DFT results

formula	symmetry	functional	density of states at the Fermi level [per eV per atom]
Sc-Pt-Cu-Al compound Sc4PtCu2Al	R-3m, no. 166	r²SCAN	0.71
Sc-Ru-Ga compound ScRu2Ga	Fm-3m, no. 225	r²SCAN	1.13